Compound; Symmetry; Case; Method; Remark; Result
Pd3In; Pm-3m; -; MS2; -; density of states within about 0.4 eV of the Fermi level 0.758 states/eV per atom
BaAg7Zn5; Cm; In substituting for Ag (next to 6 Ag, 2 Ba and 4 Zn), 1 in 14; r2SCAN; -; density of states within about 0.4 eV of the Fermi level 0.336 states/eV per atom
Sc4Ir3; R-3m; La substituting for Sc (7-fold site), 1 out of 16; r2SCAN; -; density of states within about 0.4 eV of the Fermi level 0.467 states/eV per atom
Ni5Cu3In4; P3m1; Pd substituting for Cu (next to 5 In and 9 Ni), 1 out of 9; HSEsol; -; density of states within about 0.4 eV of the Fermi level 0.369 states/eV per atom
manganese aluminum; Pm-3m; Re substituting for Al, 1 out of 16; HISS; -; "density of states within about 0.4 eV of the Fermi level 0.299 states/eV per atom; spin polarisation near the Fermi level -14.24 %; largest spin moment on one atom 4.105 μB"
TaMn3; P3m1; neutral Ta monovacancy (next to 12 Mn and 4 Ta), 36-atom supercell; PBEsol; not the ground state; "density of states within about 0.4 eV of the Fermi level 1.280 states/eV per atom; spin polarisation near the Fermi level -4.31 %; net spin moment of the cell 8.462 μB; largest spin moment on one atom 2.837 μB"
Ba3Fe2InO9; P-3m1; Zn substituting for Fe, 1 out of 4; PBEsol+U; -; "density of states within about 0.4 eV of the Fermi level 0.588 states/eV per atom; spin polarisation near the Fermi level 0.40 %; net spin moment of the cell 10.66 μB; largest spin moment on one atom 3.515 μB"
TaNb5; F-43m; -; HISS; -; "density of states within about 0.4 eV of the Fermi level 0.733 states/eV per atom; shear modulus (Hill average) 52.76 GPa; Young's modulus (Hill average) 145.5 GPa; highest zone-centre vibration of the computed cell 345.6 cm⁻¹; energy of mixing from Nb and Ta in the Fd-3m structure -28.08 meV/atom; Poisson's ratio (Hill average) 0.379"
Zr8C3N4O; R-3m; Ge substituting for C, 1 out of 6; r2SCAN; -; density of states within about 0.4 eV of the Fermi level 0.276 states/eV per atom
Ba4SrIn6; P-6m2; Ga substituting for In (10-fold site), 1 in 18; PBEsol; -; density of states within about 0.4 eV of the Fermi level 0.695 states/eV per atom
HfNi2As2; P-3m1; Co substituting for Ni, 1 out of 12; HSE06; -; density of states within about 0.4 eV of the Fermi level 0.407 states/eV per atom
half-Heusler MgNiSb; -; Cd substituting for Mg, Cd doping level: 12.5%; PBEsol; -; density of states within about 0.4 eV of the Fermi level 0.464 states/eV per atom
Ti2ZnN; P63/mmc; Hg substituting for Zn, Hg doping level: 25%; AM05; -; density of states within about 0.4 eV of the Fermi level 0.546 states/eV per atom
ordered Ba0.8Sr0.2Au; P4/mmm; Cd substituting for Au (site 1 of 3), Cd doping level: 20%; r2SCAN+SOC; -; density of states within about 0.4 eV of the Fermi level 0.718 states/eV per atom
Nb5Se4; I4/m; -; r2SCAN; -; density of states within about 0.4 eV of the Fermi level 0.528 states/eV per atom
Pd5InGe; P4/mmm; -; r2SCAN+D3(BJ)-ATM+SOC; -; density of states within about 0.4 eV of the Fermi level 0.353 states/eV per atom
Sr4RuMnO8; Cmmm; -; PBEsol; not the ground state; "density of states within about 0.4 eV of the Fermi level 0.315 states/eV per atom; spin polarisation near the Fermi level -49.84 %; largest spin moment on one atom 2.416 μB"
Nb3Mo3SnGe; R3; -; SG4; -; density of states within about 0.4 eV of the Fermi level 0.478 states/eV per atom
Ag2AlTe3; Cc; neutral antisite Ag on the Al sublattice, 36-atom supercell; PBEsol; -; density of states within about 0.4 eV of the Fermi level 0.517 states/eV per atom
AgCuNiSn; R-3m; neutral Sn monovacancy (next to 2 Cu and 6 Ni), 32-atom supercell; r2SCAN; -; density of states within about 0.4 eV of the Fermi level 0.417 states/eV per atom
TaNb2MoAs4; P1; -; optPBE-vdW; -; "density of states within about 0.4 eV of the Fermi level 0.415 states/eV per atom; energy of mixing from NbMoAs2 and TaNbAs2 in the Pc structure 1.481 meV/atom"
HfTiInN; P-3m1; Nb substituting for Ti, 1 in 8; HSE06; -; density of states within about 0.4 eV of the Fermi level 0.311 states/eV per atom
CaRu2BGe2; P4/mmm; Fe substituting for Ru, 1 out of 8; r2SCAN; -; density of states within about 0.4 eV of the Fermi level 0.363 states/eV per atom
Fr2CuF6; Fm-3m; -; PBEsol; -; "density of states within about 0.4 eV of the Fermi level 0.340 states/eV per atom; spin polarisation near the Fermi level 83.02 %; largest spin moment on one atom 0.498 μB"
Pd4Cu3Ga; I4/mmm; neutral interstitial C atom, 32-atom supercell; r2SCAN+SOC; -; density of states within about 0.4 eV of the Fermi level 0.346 states/eV per atom
Hf2TaS3Se3; P3m1; neutral Se monovacancy (site 3 of 3), 36-atom supercell; HISS; -; density of states within about 0.4 eV of the Fermi level 0.243 states/eV per atom
CaIr4Si2; P42/mnm; neutral Ir vacancy, 28-atom cell; PBEsol; -; density of states within about 0.4 eV of the Fermi level 0.617 states/eV per atom
IrRhGe4; Fddd; Al substituting for Ge, 1 in 16; HSE06; -; density of states within about 0.4 eV of the Fermi level 0.337 states/eV per atom
TiRhCoZn; F-43m; neutral antisite Co on the Zn sublattice, 32-atom supercell; r2SCAN; -; "density of states within about 0.4 eV of the Fermi level 0.344 states/eV per atom; spin polarisation near the Fermi level 22.46 %; net spin moment of the cell 3.261 μB; largest spin moment on one atom 1.998 μB"
CsCl-type RhIn; Pm-3m; Nb substituting for Rh, 1 in 16; HSE12s; -; density of states within about 0.4 eV of the Fermi level 0.364 states/eV per atom
Ti3ZnCN; P-3m1; neutral N monovacancy, 48-atom supercell; HSE06; -; density of states within about 0.4 eV of the Fermi level 0.353 states/eV per atom
Pt2B; P63/mmc; Hf substituting for Pt, Hf doping level: 25%; HSE06; -; density of states within about 0.4 eV of the Fermi level 0.485 states/eV per atom